DFT results

crystal	symmetry	system	method	remark	result
Cu2Sb-type MnAlGe	P4/nmm	dilute Ga solute	r²SCAN	it replaces Al	solution enthalpy at the solid solubility limit 0.02 eV; relaxation volume ΔV_rel 0.7 Å³ per solute atom
NaAu(CN3S2)2·3H2O	No. 2	(010)-oriented surface, terminated by N over N and NH	r²SCAN+rVV10	-	surface energy per unit area 0.16 J/m2
tetragonal TiBaO3	-	F replacing O (FO), 1b (0.5 0.5 0.04), allowed μi giving the lowest defect E_form	r²SCAN with HSE06 band edges	further charges may be stable; By its imaginary polar vibration the perfect crystal would distort at 0 K, and these numbers are for the undistorted form	formation energy at the VBM for charge state 0 0.17 eV
HgMg3S4	No. 31	-	r²SCAN	-	formation energy per atom -1.29 eV per atom
NiSb2F8	No. 15	(110)-oriented surface, terminated by 2 F over Sb, from the bulk band edges	r²SCAN+U	-	ionization potential 8.69 eV
4H-ZnS	-	(21-30)-oriented surface, terminated by ZnS over Zn2S2	r²SCAN	-	surface energy per unit area 0.57 J/m2
Ti5La5O17	No. 58	(100)-oriented surface, terminated by O (out of 5 O) over 4 O (out of 5 O) and O	r²SCAN	-	shift of the outer O atoms toward the vacuum, relative to the slab midplane -0.12 Å
Zn3BeTe4	P-43m	Te vacancy	DD-RSH-CAM	further charges may be stable	ε(2+/0) − Ev 1.02 eV; Ec − ε(2+/0) 2.13 eV; ε(0/2-) − Ev 1.92 eV; Ec − ε(0/2-) 1.24 eV
ZnAgBa	No. 187	(10-10)-oriented surface, terminated by a half layer of Zn over Ba and, on the other side, terminated by a half layer of Zn over Ag	r²SCAN	-	average surface energy of the two slab faces 0.70 J/m2; azimuthally averaged mean surface stress (tensile > 0) 0.1 N/m
valentinite (Sb2O3)	-	Sn replacing Sb (SnSb)	r²SCAN with HSE06 band edges	-	ε(0/-) − Ev 0.99 eV; Ec − ε(0/-) 2.20 eV
VAlGa2O6	No. 15	(100)-oriented surface, terminated by Ga over O	r²SCAN+U	-	height of occupied surface states above the valence-band maximum (VBM) 0.98 eV; tensile surface stress τ averaged over in-plane directions -2.6 N/m
SnTiCa2Si2O10	No. 2	Ca vacancy (VCa), in the growth limit that most favours this defect	r²SCAN with HSE06 band edges	-	E_form (EF at midgap) 1.88 eV